Simulation summary

At the vdW-DF3-opt2 level, a D022 Ni3Mo(100) slab (7.1-Å-thick slab) shows a workfunction of 5.07 eV.

According to r2SCAN meta-GGA, VTiO4 (C2/m) has a V/N of 11.7 Å³/atom.